Computed values

Task: estimate the rev-vdW-DF2 result for CH3 adsorbed on the Al-terminated RuAl(100) surface precovered with 14.9 Al atoms/nm² (1.07 nm² surface supercell) (remark: the layer is metastable).
Answer: shortest bond from adsorbate C to surface Al 1.98 Å and C-H bond length within the adsorbate 1.10 Å

Q: What does rev-vdW-DF2 give for CH3/Al3Ta(110) (Al termination, CH3O precoverage 8.6 nm⁻²) (1.4 nm² surface supercell) (remark: the surface itself rearranges; the layer rearranges into a higher form than its reference, and a lower one may exist; the layer has a lower arrangement that the search missed)?
A: The shortest bond from adsorbate C to surface Al is 2.01 Å and the C-H bond length within the adsorbate is 1.10 Å.